DFT results

harmonic transition-state theory on RPBE//rev-vdW-DF2 predicts that the reaction Rh(EtCp)(chd)* → Rh(cyclo[C(CHCH3)CHCHCHCH])(chd)* + H* on Rh(111) precovered with 10.2 H per nm² (1.57 nm² cell, chd: 1,3-cyclohexadiene) (remark: may be too fast, as any rise to the separated fragments isn't counted; the reactant is unbound in this method, so this means little) has a log10 of the forward rate constant in s⁻¹ at 200 °C of 4.6, a log10 of the forward rate constant in s⁻¹ at 300 °C of 6.1 and a log10 of the forward rate constant in s⁻¹ at 400 °C of 7.1.